DFT results

According to DFT (r2SCAN), MgMo$_6$O$_{12}$ (4$\bar{3}$$\bar{1}$1) (R$\bar{3}$, #148) has a surface energy of 1.34 J/m².

At the DFT (r2SCAN) level, Na$_2$O$_2$ (111) (Cmce, #64) shows a surface energy of 0.44 J/m².

According to DFT (r2SCAN), the (010) surface of Mg14Cd7Zn13PdSe35 (P1) has a surface energy of 0.38 J/m².

At the DFT (PBEsol) level, Sr$_2$ThSi$_4$O$_{12}$ (100) (P4/nbm, #125) shows a surface energy of 1.01 J/m².